compound  space group  theory  result
TiAuGa  Immm  r²SCAN  electrons per atom (filled shells, Ga 4p) 2.6; band centre from the Fermi level (filled shells, Ga 4p) -3.79 eV
Fr2SiS4  C2/m  r²SCAN+rVV10  electrons per atom (filled shells, Si 3p) 2.2; electrons per atom (filled shells, S 3p) 4.7; band centre from the valence band top (filled shells, S 3p) -1.99 eV
BaAu11Si  C2/m  r²SCAN  electrons per atom (filled shells, Ba 5p) 6.0; band centre from the Fermi level (filled shells, Ba 5p) -13.61 eV; electrons per atom (filled shells, Au 5d) 9.7; band centre from the Fermi level (filled shells, Au 5d) -4.54 eV; electrons per atom (filled shells, Si 3p) 3.1; band centre from the Fermi level (filled shells, Si 3p) -4.50 eV
Cs2PuSe3  C2/c  r²SCAN+rVV10  electrons per atom (filled shells, Cs 5p) 6.0; band centre from the valence band top (filled shells, Cs 5p) -8.29 eV; electrons per atom (filled shells, Pu 6d) 2.5; electrons per atom (filled shells, Pu 5f) 5.0; band centre from the valence band top (filled shells, Pu 5f) -1.47 eV; electrons per atom (filled shells, Se 4p) 4.7
La2In5Bi5  C2/m  r²SCAN+rVV10  electrons per atom (filled shells, La 5d) 2.2; band centre from the Fermi level (filled shells, La 5d) -2.32 eV; electrons per atom (filled shells, La 4f) 0.2; band centre from the Fermi level (filled shells, La 4f) -1.18 eV; electrons per atom (filled shells, In 5s) 1.3; band centre from the Fermi level (filled shells, In 5s) -4.94 eV
Mg2PtSi2  C2/m  r²SCAN  electrons per atom (filled shells, Pt 5d) 9.1; band centre from the Fermi level (filled shells, Pt 5d) -4.63 eV; electrons per atom (filled shells, Si 3p) 3.5; band centre from the Fermi level (filled shells, Si 3p) -3.81 eV
C14H13IN2O5  Cc  r²SCAN+rVV10  electrons per atom (filled shells, N 2p) 3.1; band centre from the valence band top (filled shells, N 2p) -5.07 eV; electrons per atom (filled shells, I 5p) 4.8; band centre from the valence band top (filled shells, I 5p) -1.75 eV
Ba2Zn3In5  Ibam  r²SCAN  electrons per atom (filled shells, Ba 5p) 6.0; band centre from the Fermi level (filled shells, Ba 5p) -13.70 eV; electrons per atom (filled shells, Zn 3d) 10; band centre from the Fermi level (filled shells, Zn 3d) -7.37 eV; electrons per atom (filled shells, In 5s) 1.4; band centre from the Fermi level (filled shells, In 5s) -5.39 eV
La3Y2In3  Immm  r²SCAN  electrons per atom (filled shells, In 5s) 1.2; band centre from the Fermi level (filled shells, In 5s) -5.39 eV; electrons per atom (filled shells, In 5p) 2.1; band centre from the Fermi level (filled shells, In 5p) -1.46 eV
Ba2Ni5Ge3  Ibam  r²SCAN  electrons per atom (filled shells, Ba 5p) 6.0; band centre from the Fermi level (filled shells, Ba 5p) -14.00 eV; electrons per atom (filled shells, Ni 3d) 9.0; band centre from the Fermi level (filled shells, Ni 3d) -1.76 eV; electrons per atom (filled shells, Ge 4s) 1.5; band centre from the Fermi level (filled shells, Ge 4s) -9.16 eV
LuGa2  Imma  r²SCAN  electrons per atom (filled shells, Lu 5d) 2.3; band centre from the Fermi level (filled shells, Lu 5d) -2.51 eV; electrons per atom (filled shells, Lu 4f) 14; band centre from the Fermi level (filled shells, Lu 4f) -5.01 eV; electrons per atom (filled shells, Ga 4s) 1.0; band centre from the Fermi level (filled shells, Ga 4s) -7.01 eV
YBi7Ti6O24  P1  r²SCAN  electrons per atom (filled shells, Y 4d) 1.1; band centre from the valence band top (filled shells, Y 4d) -3.12 eV; electrons per atom (filled shells, Bi 6s) 1.8; band centre from the valence band top (filled shells, Bi 6s) -8.16 eV; electrons per atom (filled shells, Bi 6p) 1.3; band centre from the valence band top (filled shells, Bi 6p) -3.79 eV
Fe4Rh3Pt  Pmma  r²SCAN  electrons per atom (filled shells, Fe 3d) 6.4; band centre from the Fermi level (filled shells, Fe 3d) -3.83 eV; electrons per atom (filled shells, Rh 4d) 8.4; band centre from the Fermi level (filled shells, Rh 4d) -3.16 eV; electrons per atom (filled shells, Pt 5d) 9.0; band centre from the Fermi level (filled shells, Pt 5d) -4.20 eV
Hf3TaGa2  Fmm2  r²SCAN  electrons per atom (filled shells, Ga 4p) 2.5; band centre from the Fermi level (filled shells, Ga 4p) -2.58 eV
La2EuPt3Pb3  Amm2  r²SCAN  electrons per atom (filled shells, Pb 6p) 2.6; band centre from the Fermi level (filled shells, Pb 6p) -2.67 eV
Cs2LaInCl6  P21/c  r²SCAN+rVV10  electrons per atom (filled shells, Cs 5p) 6.0; band centre from the valence band top (filled shells, Cs 5p) -7.50 eV; electrons per atom (filled shells, La 5d) 1.6; electrons per atom (filled shells, La 4f) 0.2; band centre from the valence band top (filled shells, La 4f) -2.27 eV; electrons per atom (filled shells, In 5s) 1.9
Cs3Ag2CdCl9  P-3m1  r²SCAN+rVV10  electrons per atom (filled shells, Cl 3p) 5.6; band centre from the Fermi level (filled shells, Cl 3p) -2.16 eV
YAu2O4  C2/c  r²SCAN  electrons per atom (filled shells, Y 4d) 1.1; band centre from the valence band top (filled shells, Y 4d) -4.55 eV; electrons per atom (filled shells, Au 5d) 9.0; band centre from the valence band top (filled shells, Au 5d) -4.59 eV; electrons per atom (filled shells, O 2p) 4.9; band centre from the valence band top (filled shells, O 2p) -4.20 eV
Mg6Pd5Sb  Immm  r²SCAN  electrons per atom (filled shells, Pd 4d) 9.7; band centre from the Fermi level (filled shells, Pd 4d) -3.09 eV; electrons per atom (filled shells, Sb 5s) 1.8; band centre from the Fermi level (filled shells, Sb 5s) -9.81 eV; electrons per atom (filled shells, Sb 5p) 4.4; band centre from the Fermi level (filled shells, Sb 5p) -3.65 eV
RhIrAsO6  P-31c  r²SCAN  electrons per atom (filled shells, As 4p) 1.1; band centre from the Fermi level (filled shells, As 4p) -7.49 eV; electrons per atom (filled shells, O 2p) 4.9; band centre from the Fermi level (filled shells, O 2p) -4.96 eV
LaPtGe  I41md  r²SCAN  electrons per atom (filled shells, Ge 4s) 1.4; band centre from the Fermi level (filled shells, Ge 4s) -8.77 eV; electrons per atom (filled shells, Ge 4p) 2.9; band centre from the Fermi level (filled shells, Ge 4p) -2.73 eV
AgCdInS3  Cm  r²SCAN+rVV10  electrons per atom (filled shells, Ag 4d) 9.8; band centre from the valence band top (filled shells, Ag 4d) -3.05 eV; electrons per atom (filled shells, Cd 4d) 10; band centre from the valence band top (filled shells, Cd 4d) -8.41 eV; electrons per atom (filled shells, In 5s) 0.9; band centre from the valence band top (filled shells, In 5s) -7.15 eV
Bi3TiTaO9  P21  r²SCAN  electrons per atom (filled shells, Ta 5d) 2.3; band centre from the valence band top (filled shells, Ta 5d) -3.89 eV; electrons per atom (filled shells, O 2p) 4.9; band centre from the valence band top (filled shells, O 2p) -2.53 eV
Ca2IrBiN  P4/mmm  r²SCAN  electrons per atom (filled shells, N 2p) 4.2; band centre from the Fermi level (filled shells, N 2p) -5.10 eV